Within r2SCAN+rVV10 with HSE06 band edges, F substituting for Se in orthorhombic Sr2GaAlSe5 [Cmc21, No. 36] (Wyck. 4a, frac. coords. 0 0.28 0.02, most defect-favoring growth limit) is found to have a formation energy with Fermi level in mid gap of 0.76 eV.

Interstitial H in luzonite-type In3GaAs4 [P-43m] was studied in DD-RSH-CAM, where its transition level above valence band (+1/0) equals 0.66 eV and its transition level below conduction band (+1/0) equals 0.00 eV.

Within DFT-r2SCAN, orthorhombic LiRuO2 (010) [Pnnm, No. 58] (terminated by a half-occupied layer of O over LiRu) is found to have a tensile surface stress averaged over directions of -2.3 N/m.

Within r2SCAN with HSE06 band edges, Co on Zr's site in Pb2ZrTiO6 [P4mm] (in the growth that favours it most) (remark: further charges may be stable) is found to have a formation energy with Fermi level in mid gap of 0.37 eV.

Within r2SCAN+rVV10, monoclinic Mg3TeSe2 (101) [Cc, No. 9] (terminated by Mg over MgTeSe2) is found to have a mean surface energy of 0.56 J/m² and a mean tensile surface stress averaged over directions of 0.2 N/m.

Within r2SCAN+rVV10, tetragonal SrBiSe2F (112) [P4/nmm, No. 129] (terminated by Se (out of SrSe) over Bi, a half-occupied layer of F, Se, Sr (out of SrSe) and SrSe) is found to have a tensile surface stress averaged over directions of 0.0 N/m.

A random mixed crystal of AgInS1.25Se0.75 [I-42d, No. 122] was studied in r2SCAN+rVV10, where its mixing energy equals 2.2 meV/atom, its interaction parameter equals 0.019 eV per shared site, its density equals 5.26 g/cm³ and its volume above Vegard's law equals -0.3 %.

Strontium dissolved at low concentration in tetragonal Zr2Co2In [P4/mbm, No. 127] was studied in DFT-r2SCAN (remark: it replaces Zr; with a chemical potential of -0.52 eV for the replaced atom), where its heat of solution from its element equals 2.20 eV.